{"formula": "CuAu-I Ga0.5Al0.5As", "case": "neutral vacancy on the Ga sublattice (VGa), 32-atom host supercell, chemical potentials taken from the elemental phases", "xc": "DFT-PBE", "defect formation energy [eV]": 3.6}
{"formula": "In2AlN3", "sg": "Cmc21", "case": "neutral H interstitial, 24-atom cell, from the pure elements", "xc": "DFT-PBE", "defect formation energy [eV]": 1.4}
{"formula": "LaAgO2", "sg": "R-3m", "case": "neutral O interstitial, 28-atom cell, from the pure elements", "xc": "SevenNet-l3i5 (machine-learned potential)", "defect formation energy [eV]": 0.8}
{"formula": "α-silicon nitride", "case": "neutral vacancy on the N sublattice (VN) (site 2 of 4), nitrogen-rich, 28 atoms/cell", "xc": "DFT-PBE", "remark": "doubtful", "defect formation energy [eV]": 5.5}
{"formula": "Cd2Zn2SeTe3", "sg": "Pmm2", "case": "neutral Zn vacancy, 32-atom cell, from the pure elements", "xc": "DFT-PBE", "defect formation energy [eV]": 2.5}
{"formula": "rhombohedral BiFeO3", "sg": "R3c", "case": "neutral Bi vacancy, 30-atom cell, from the pure elements", "xc": "DFT (r2SCAN)", "defect formation energy [eV]": 5.2}
{"formula": "C54-titanium disilicide", "case": "neutral N interstitial (N_{i}), 36-atom supercell at +2.4% equibiaxial strain parallel to (001), Si-rich growth conditions", "xc": "AM05", "remark": "doubtful: it includes the strain energy of another functional's geometry", "defect formation energy [eV]": 0.2}
{"formula": "HgTe", "sg": "F-43m", "case": "neutral H interstitial, 32-atom cell, Te-rich", "xc": "DFT-PBEsol", "remark": "doubtful", "defect formation energy [eV]": 1.0}
{"formula": "CsCl-type AgCd", "case": "neutral vacancy on the Cd sublattice (VCd), silver-rich, 32 atoms/cell", "xc": "DFT (r2SCAN)", "defect formation energy [eV]": 0.9}
{"formula": "In2Ga2PAs3", "sg": "Pmm2", "case": "neutral In-on-P antisite defect (InP), 32-atom host supercell, chemical potentials taken from the elemental phases", "xc": "PET-MAD-S 1.6 (machine-learned potential)", "defect formation energy [eV]": 2.4}
{"formula": "Si7C3Ge4", "sg": "R3m", "case": "neutral vacancy on the C sublattice (VC) (site 2 of 3), 42-atom host supercell, chemical potentials taken from the elemental phases", "xc": "DFT (r2SCAN)", "remark": "doubtful: it includes the strain energy of another functional's geometry", "defect formation energy [eV]": -0.2}
{"formula": "1T-platinum ditelluride", "case": "neutral vacancy on the Te sublattice (VTe), platinum-rich, 27 atoms/cell", "xc": "MACE-MPA-0 (machine-learned potential)", "remark": "doubtful: it includes the strain energy of another functional's geometry", "defect formation energy [eV]": 0.9}
{"formula": "Mg4SnPbO8", "sg": "F-43m", "case": "neutral vacancy on the O sublattice (VO) (next to 3 Mg and 1 Pb), 28-atom host supercell, chemical potentials taken from the elemental phases", "xc": "DFT-PBE", "defect formation energy [eV]": 1.8}
{"formula": "Sn2Si4C3Ge3", "sg": "P3m1", "case": "neutral vacancy on the C sublattice (VC) (site 2 of 3), 36-atom host supercell, chemical potentials taken from the elemental phases", "xc": "DFT (LDA)", "remark": "doubtful: it includes the strain energy of another functional's geometry", "defect formation energy [eV]": 0.2}
{"formula": "pentatantalum trisilicide", "sg": "Fmmm", "case": "neutral vacancy on the Si sublattice (VSi) (10-fold site), silicon-rich, 32 atoms/cell", "xc": "DFT-PBEsol", "defect formation energy [eV]": 4.4}
{"formula": "3C-gallium phosphide", "case": "neutral O interstitial (O_{i}), gallium-rich, 32 atoms/cell", "xc": "SevenNet-l3i5 (machine-learned potential)", "defect formation energy [eV]": -1.1}
{"formula": "ordered Ta0.5Nb0.5C", "sg": "P-6m2", "case": "neutral vacancy on the Ta sublattice (VTa), 36-atom host supercell, chemical potentials taken from the elemental phases", "xc": "DFT-PBE", "remark": "doubtful: it includes the strain energy of another functional's geometry", "defect formation energy [eV]": 4.1}
{"formula": "ZnTe", "sg": "I-4m2", "case": "neutral Te interstitial, under +1.2% of biaxial strain in the (001) plane, 32-atom cell, Te-rich", "xc": "PET-OMat-S+D3(BJ) (machine-learned potential)", "defect formation energy [eV]": 2.2}
{"formula": "CdZnSn2O6", "sg": "R3", "case": "neutral vacancy on the O sublattice (VO) (4-fold site), 40-atom host supercell, chemical potentials taken from the elemental phases", "xc": "DFT-PBEsol", "defect formation energy [eV]": 3.4}
{"formula": "In3Ga2P3As2", "sg": "Cm", "case": "neutral vacancy on the Ga sublattice (VGa) (next to 3 As and 1 P), 30-atom host supercell, chemical potentials taken from the elemental phases", "xc": "PET-OMat-S+D3(BJ) (machine-learned potential)", "defect formation energy [eV]": 3.5}
{"formula": "PtCuAl4", "sg": "I422", "case": "neutral Al-on-Cu antisite, 24-atom cell, from the pure elements", "xc": "DFT-PBE", "defect formation energy [eV]": 0.4}
{"formula": "MgCu", "sg": "P4mm", "case": "neutral vacancy on the Cu sublattice (VCu) (13-fold site), copper-rich, 24 atoms/cell", "xc": "PET-OMat-S (machine-learned potential)", "defect formation energy [eV]": 0.8}
{"formula": "LaCeCl6", "sg": "P-6", "case": "neutral Kr interstitial (Kr_{i}), 24-atom host supercell, chemical potentials taken from the elemental phases", "xc": "SCAN", "remark": "doubtful: it includes the strain energy of another functional's geometry", "defect formation energy [eV]": 1.6}
{"formula": "Cd6ZnS7", "sg": "P1", "case": "neutral vacancy on the S sublattice (VS) (site 6 of 7), 28-atom host supercell, chemical potentials taken from the elemental phases", "xc": "DFT-PBE", "remark": "doubtful: it includes the strain energy of another functional's geometry", "defect formation energy [eV]": 2.2}
{"formula": "InGaAl2N4", "sg": "P-42m", "case": "neutral vacancy on the In sublattice (VIn), 64-atom host supercell, chemical potentials taken from the elemental phases", "xc": "DFT (r2SCAN)", "defect formation energy [eV]": 5.8}
{"formula": "GaAlP2", "sg": "Pmn21", "case": "neutral Al vacancy, 32-atom cell, from the pure elements", "xc": "DFT-PBE", "defect formation energy [eV]": 5.0}
{"formula": "ordered Sc0.5Ga0.5N", "sg": "R-3m", "case": "neutral Sc-on-Ga antisite defect (ScGa), 28-atom host supercell, chemical potentials taken from the elemental phases", "xc": "DFT-PBEsol", "defect formation energy [eV]": -3.5}
{"formula": "CuPt-ordered GaP0.5As0.5", "sg": "R3m", "case": "neutral vacancy on the Ga sublattice (VGa) (next to 3 As and 1 P), 28-atom host supercell, chemical potentials taken from the elemental phases", "xc": "DFT-PBE", "remark": "doubtful", "defect formation energy [eV]": 3.3}
{"formula": "Cu2Zn", "sg": "I4/mmm", "case": "neutral O interstitial, 27-atom cell, from the pure elements", "xc": "PBE+D3", "remark": "doubtful: it includes the strain energy of another functional's geometry", "defect formation energy [eV]": 0.4}
{"formula": "Mg2Zn3S4Se", "sg": "Cm", "case": "neutral Mg vacancy (next to 3 S and 1 Se), 30-atom cell, from the pure elements", "xc": "SevenNet-l3i5 (machine-learned potential)", "defect formation energy [eV]": 5.1}
{"formula": "ordered InP0.25As0.75", "sg": "R3m", "case": "neutral vacancy on the In sublattice (VIn) (site 3 of 4), 32-atom host supercell, chemical potentials taken from the elemental phases", "xc": "DFT-PBEsol", "defect formation energy [eV]": 3.7}
{"formula": "tetragonal ordered Rb1.5K1.5AuO", "sg": "P-4m2, #115", "case": "neutral K-on-Rb antisite defect (site 1 of 2), 30-atom supercell, referenced to the pure elements", "xc": "PBE+D3", "remark": "doubtful: it includes the strain energy of another functional's geometry", "defect formation energy [eV]": -0.1}